- Ag1 Cd4 Ga2 Na1 Se8 [Pm]: DSH calculated band gap 2.27 eV